Computed values

Within DFT-r2SCAN, a Ga atom (bonded to 4 O; 3.41 Å from the defect) at interstitial H (charge -1; as a hydroxyl; nearest metals Zn at 2.5 Å, Zn at 2.6 Å, Zn at 3.0 Å, Ga at 3.0 Å and Zn at 3.2 Å) in non-crystalline Ga-Zn oxide of metal composition Ga:Zn = 1:1 (remark: not checked against measurements; a learned potential made the glass; metals trap two of the electrons; without the cell's charged background, about 0.2 eV higher per unit of positive charge; with the core hole its sign may differ) is found to have an initial-state Ga 1s core-level binding energy shift relative to the Ga average in the defect-free film of -0.09 eV and an initial-state gallium 1s core-electron binding energy minus that of the same atom without the defect of 0.06 eV.
Within DFT-r2SCAN, a Ga atom (bonded to 4 O; 3.80 Å from the defect) at an O vacancy (charge 0; the missing O was bonded to 2 Ga and 1 Zn; nearest metals Ga at 1.4 Å, Ga at 1.7 Å, Zn at 2.1 Å, Ga at 3.5 Å and Ga at 3.8 Å) in non-crystalline Ga-Zn oxide of metal composition Ga:Zn = 2:1 (remark: not checked against measurements; a learned potential made the glass; with the core hole its sign may differ) is found to have an initial-state Ga 1s core-level binding energy shift relative to the Ga average in the defect-free film of -0.11 eV and an initial-state gallium 1s core-electron binding energy minus that of the same atom without the defect of -0.08 eV.
A Ga atom (neighbours O at 1.87, 1.91, 1.93, 1.97 and 1.98 Å; nearest metal Ga at 2.82 Å) in non-crystalline Ga-Zn oxide of metal composition Ga:Zn = 5:1 (defect-free, quenched sample 7) was studied in DFT-r2SCAN (remark: not checked against measurements; a learned potential made the glass), where its initial-state Ga 1s core-level binding energy shift relative to the Ga average in the defect-free film equals 0.10 eV.
A Ga atom (bonded to 4 O; 3.34 Å from the defect) at interstitial H (charge -1; as H on metal; nearest metals In at 1.8 Å, In at 1.9 Å, In at 2.7 Å, In at 3.0 Å and Zn at 3.2 Å) in amorphous In-Ga-Zn oxide (In:Ga:Zn = 3:2:1) was studied in DFT-r2SCAN (remark: not checked against measurements; a learned potential made the glass; usually not the lowest form at this charge; without the cell's charged background, about 0.2 eV higher per unit of positive charge; with the core hole its sign may differ), where its initial-state Ga 1s core-level binding energy shift relative to the Ga average in the defect-free film equals -0.11 eV and its initial-state gallium 1s core-electron binding energy minus that of the same atom without the defect equals -0.14 eV.